{"formula": "single gas-phase pair of neutral Cr and I atoms", "case": "vs. Ecm, classical scattering on the repulsive part of V(r), lowest state found", "xc": "scalar-relativistic Hartree-Fock", "remark": "not checked against measurements", "cross section for momentum transfer at an energy of 100 eV [Å²]": 4.83, "cross section for momentum transfer at an energy of 300 eV [Å²]": 2.95, "cross section for momentum transfer at an energy of 1000 eV [Å²]": 1.51, "cross section for momentum transfer at an energy of 3000 eV [Å²]": 0.781}
{"formula": "zincblende GaP", "case": "phosphorus–gallium divacancy (V_{P}–V_{Ga}), charge -3, spin 1/2, about Cs symmetry, nucleus: P with 4 Ga at 2.35 to 2.39 Å, 2.39 Å from the atom with the most spin, mean of 2 alike", "xc": "PBEsol on HSE06 geometries", "remark": "the isotropic part lacks core polarization; in a test radical the isotropic part was over 25% off the all-electron value", "isotropic ³¹P hyperfine coupling constant [MHz]": 114, "dipolar ³¹P hyperfine coupling T (A∥ = A_iso + 2T) [MHz]": 13.9}